Simulation summary

When the Cl_O defect in bixbyite In2O3 is calculated with r2SCAN with HSE06 band edges + a hydrogenic model with r2SCAN's band mass (remark: the host's gap may be too narrow; this method missed its lab check), the (1+/0) CTL above the VBM is 2.58 eV and the (1+/0) CTL below the CBM is 0.03 eV. We ran optB86b-vdW on r2SCAN geometries on dissolved Sn in Ti5Si3 [P63/mcm] (rich limits set by the pure elements or spontaneous vacancies, ignoring other compounds) (remark: the same calculation in r2SCAN missed its lab check; this route is in doubt) and found that its activation energy for Ti-vacancy-mediated diffusion at equilibrium under Ti-rich conditions, referenced to the most stable site is 7.66 eV and its activation energy for Ti-vacancy-mediated diffusion at equilibrium under Si-rich conditions, referenced to the most stable site is 3.76 eV. We ran r2SCAN meta-GGA on an In atom (bonded to 5 O; 3.79 Å from the defect) at an O vacancy (charge 0; the missing O was bonded to 2 Ga and 1 Zn; nearest metals Zn at 1.5 Å, Ga at 1.5 Å, Ga at 2.6 Å, In at 3.3 Å and In at 3.8 Å) in a-InGaZnO4 (low density, 5.24 g/cc) (remark: not checked against measurements; a learned potential made the glass; includes a lasting rearrangement of the glass; with the core hole its sign may differ) and found that its In 1s binding energy shift without final-state effects, relative to the In average in the defect-free film is 0.12 eV and its In 1s binding energy shift without final-state effects, relative to the same atom in the absence of the defect is -0.21 eV. We ran ωB97M-V//ωB97X-D3(BJ) on the gas-phase dissociative ionization e⁻ + CoCp(CO)(NH3) → CoCp(CO)⁺ + NH3 + 2 e⁻ (remark: not checked against measurements; a ground state's spin is unsure) and found that its thermochemical threshold at 0 K is 7.73 eV. We ran PBEsol at r2SCAN's lattice on the Ta_Hf–C_O complex in monoclinic HfO2 (charge +3, at a 3-fold site of O, C1 symmetry, local vibrational mode: the only one, mainly a stretch of Ta-C) (remark: its lab check passed, but had no case like this; the structure may be metastable in r2SCAN) and found that its mode frequency (harmonic) is 904 cm-1. When a Br atom (bonded to Si; one of 4 alike) of gaseous silicon tetrabromide (SiBr4) (free gas-phase molecule) is calculated with HSE06 ΔSCF on r2SCAN+rVV10 geometries, the Br 3d5/2 ionization potential (IP, relative to vacuum, aligned to one experimental line) is 76.55 eV and the Br 3d5/2 XPS chemical shift referenced to the Br atom bonded to H in the free HBr molecule is -0.81 eV. When SiMe2(NMe2)2 adsorbed on hydroxylated hexagonal La2O3(0001), with 10.0 OH per nm² (coverage 0.83 per nm², intact) is calculated with r2SCAN+rVV10 (remark: one of several forms of this termination; the surface is metastable, as it has a lower form), the closest H···N hydrogen-bonding contact, surface O-H as donor is 2.03 angstrom, the largest-magnitude change in Si-N bond length on adsorption (signed) is 0.031 angstrom and the largest-magnitude change in C-N bond length on adsorption (signed) is 0.015 angstrom. When the Al_Zr defect in monoclinic O2Zr (charge 0, spin 1/2, about C1 symmetry, nucleus: Zr with 7 O at 2.04 to 2.30 Å, 4.77 Å from the atom with the most spin) is calculated with r2SCAN on HSE06 geometries (remark: a lower, rearranged state exists; the isotropic part is numerically unsure by about 3 MHz; the isotropic part lacks core polarization; in a test radical the isotropic part was over 25% off the all-electron value), the a_iso(⁹¹Zr) is -0.11 MHz. When an O atom (neighbours Ga at 1.81 Å (which has 4 O), Zn at 2.04 Å (4 O), Zn at 2.14 Å (4 O), In at 2.15 Å (6 O); 2.49 Å from the defect) at interstitial H (charge -1; as H on metal; nearest metals Zn at 1.7 Å, Zn at 1.7 Å, Ga at 2.5 Å, Zn at 3.0 Å and Ga at 3.2 Å) in a-In–Ga–Zn–O with cation ratio In:Ga:Zn = 1:1:2 is calculated with LAK on r2SCAN geometries (remark: such values missed their lab check; a learned potential made the glass; usually not the lowest form at this charge; the sign means little, as η is near 1), the ¹⁷O quadrupolar coupling constant C_Q is 3.80 MHz and the EFG asymmetry parameter η is 0.99. When tricarbonyl(2,3-dimethylbutadiene)ruthenium adsorbed on bare Ru(0001) (1.01 nm² cell) is calculated with transition-state theory on r2SCAN+rVV10, the Arrhenius activation energy for molecular desorption (250 °C) is 4.13 eV, the log10 of the prefactor of molecular desorption in s⁻¹ at 250 °C is 20.8, the 150 °C rate constant for desorption as the intact molecule, as log10(k/s⁻¹) is -28.4, the 250 °C rate constant for desorption as the intact molecule, as log10(k/s⁻¹) is -19.0, the 350 °C rate constant for desorption as the intact molecule, as log10(k/s⁻¹) is -12.6 and the 450 °C rate constant for desorption as the intact molecule, as log10(k/s⁻¹) is -8.0. We ran r2SCAN-D4//ωB97X-D3(BJ) on the gas-phase ion-pair formation e⁻ + FeCp(SiH3)(CO) → FeCp(SiH3)⁻ + CO⁺ + e⁻ (remark: not checked against measurements) and found that its thermochemical threshold at 0 K is 14.28 eV. When the Pt_i defect in β-N4Si3 (total spin moment of 0 μB in the +2 charge state and 1 μB in the +1 charge state) is calculated with HSE06 hybrid DFT (remark: the spin is unsure; a lower electronic state was found; such barriers missed their lab check, and real ones can be far lower), the classical barrier to hole trapping by the defect in charge state +1, from configuration-coordinate curves is 0.00 eV and the Marcus hole-capture barrier, q = +1 is 0.00 eV.